{"formula": "RuZn3", "sg": "I4/mmm", "xc": "r2SCAN", "permittivity at 633 nm (ε1)": 6.0, "permittivity at 633 nm (ε2)": 17}
{"formula": "Mg12PtIn3", "sg": "P4/mmm", "xc": "r2SCAN", "permittivity at 633 nm (ε1)": -27, "permittivity at 633 nm (ε2)": 14}
{"formula": "TaW4Mo", "sg": "P2_1/m", "xc": "r2SCAN", "permittivity at 633 nm (ε1)": -2.5, "permittivity at 633 nm (ε2)": 23}
{"formula": "zirconium monosilicide", "sg": "Pnma", "xc": "r2SCAN", "permittivity at 633 nm (ε1)": 1.6, "permittivity at 633 nm (ε2)": 19}
{"formula": "TaCuZn2", "sg": "P4mm", "xc": "r2SCAN", "permittivity at 633 nm (ε1)": 3.1, "permittivity at 633 nm (ε2)": 13}
{"formula": "Hf2CrIr", "sg": "Fm-3m", "xc": "r2SCAN", "permittivity at 633 nm (ε1)": 8.0, "permittivity at 633 nm (ε2)": 22}
{"formula": "SrMg2InSn2", "sg": "P-3m1", "xc": "r2SCAN", "permittivity at 633 nm (ε1)": -5.6, "permittivity at 633 nm (ε2)": 36}
{"formula": "Y12Ni6Te", "sg": "Im-3", "xc": "r2SCAN", "permittivity at 633 nm (ε1)": 2.2, "permittivity at 633 nm (ε2)": 17}
{"formula": "Nb5Mo4Ir", "sg": "P4/mmm", "xc": "r2SCAN", "permittivity at 633 nm (ε1)": -8.4, "permittivity at 633 nm (ε2)": 27}
{"formula": "AgHf2S4", "sg": "Fd-3m", "xc": "r2SCAN", "permittivity at 633 nm (ε1)": 6.6, "permittivity at 633 nm (ε2)": 0.58}
{"formula": "La3In2Sn", "sg": "P-3m1", "xc": "r2SCAN", "permittivity at 633 nm (ε1)": -7.8, "permittivity at 633 nm (ε2)": 20}
{"formula": "Ni2Ga3", "sg": "P-3m1", "xc": "r2SCAN", "permittivity at 633 nm (ε1)": 3.9, "permittivity at 633 nm (ε2)": 17}
{"formula": "ZrCu2P2", "sg": "Cmcm", "xc": "r2SCAN", "permittivity at 633 nm (ε1)": 1.6, "permittivity at 633 nm (ε2)": 23}
{"formula": "TaAl5", "sg": "P6322", "xc": "r2SCAN", "permittivity at 633 nm (ε1)": 6.6, "permittivity at 633 nm (ε2)": 28}
{"formula": "Mo2Al", "sg": "P-3m1", "xc": "r2SCAN", "permittivity at 633 nm (ε1)": 14, "permittivity at 633 nm (ε2)": 23}
{"formula": "La4PdPtI2", "sg": "P2/m", "xc": "r2SCAN+rVV10", "permittivity at 633 nm (ε1)": 0.58, "permittivity at 633 nm (ε2)": 7.4}
{"formula": "MgZrAgSn", "sg": "Pmmm", "xc": "r2SCAN", "permittivity at 633 nm (ε1)": 3.7, "permittivity at 633 nm (ε2)": 17}
{"formula": "NiAu6Zn12", "sg": "R-3m", "xc": "r2SCAN", "permittivity at 633 nm (ε1)": -14, "permittivity at 633 nm (ε2)": 33}
{"formula": "NbMnPt2", "sg": "P4/mmm", "xc": "r2SCAN", "permittivity at 633 nm (ε1)": 12, "permittivity at 633 nm (ε2)": 37}
{"formula": "hcp Tc", "sg": "P63/mmc", "xc": "r2SCAN", "permittivity at 633 nm (ε1)": -2.6, "permittivity at 633 nm (ε2)": 39}
{"formula": "Sc4Pd15Sn", "sg": "P4/mmm", "xc": "r2SCAN", "permittivity at 633 nm (ε1)": 15, "permittivity at 633 nm (ε2)": 24}
{"formula": "Zr2VZn", "sg": "P4/mmm", "xc": "r2SCAN", "permittivity at 633 nm (ε1)": 4.3, "permittivity at 633 nm (ε2)": 20}
{"formula": "Li5Zn2Al2", "sg": "P-3m1", "xc": "r2SCAN", "permittivity at 633 nm (ε1)": -5.0, "permittivity at 633 nm (ε2)": 5.7}
{"formula": "AgMnOSe", "sg": "P4/nmm", "xc": "r2SCAN", "permittivity at 633 nm (ε1)": 3.4, "permittivity at 633 nm (ε2)": 0.33}